Formula & Space group & System & Theory & Remark & Result \\
\hline
MgLu3O & Pmmm & - & DFT-PBEsol & without LO-TO splitting & highest zone-center phonon 371 cm-1 \\
tetragonal ordered In$_{0.2}$Al$_{0.8}$Sb$_{0.6}$As$_{0.4}$ & #119 & - & MS1 & - & volume 28.2 Å³/atom \\
trigonal Na$_2$SnAs$_2$ & #164 & - & DFT-r2SCAN & - & density 4.340 g/cm³; mean distance to the nearest neighbour 2.825 Å; lattice constant a 4.258 Å; lattice constant c 7.665 Å; mean distance from the Sn site to its 6 nearest neighbours 2.870 Å \\
monoclinic SrAsH & #11 & - & QSGW & - & calculated band gap 1.88 eV \\
trigonal AlAsSiSe & #156 & +2% axial strain along [11$\bar{2}$0] at fixed cross-section & optB88-vdW & without LO-TO splitting & highest zone-center phonon 484 cm-1 \\
orthorhombic BaPb$_3$S$_4$ & #65 & - & PET-MAD-S 1.6 (machine-learned potential) & - & lowest optical phonon at the zone centre (negative if imaginary) -76.09 cm⁻¹ \\
tetragonal V$_3$Cr$_5$ & #123 & - & DFT-r2SCAN & without LO-TO splitting & highest zone-center phonon 356 cm-1 \\
tetragonal Au$_2$ZnCl$_4$ & #121 & - & PET-OMat-S (machine-learned potential) & - & formation energy -0.57 eV/atom \\